Calculated properties

Within r²SCAN, LiPoO2Br (010) (#11) (4.1 Å film) is found to have a mean distance to the nearest neighbour of 2.050 Å, a distance between the film's outermost nuclei of 2.460 Å and a shortest distance between two atoms of 1.867 Å.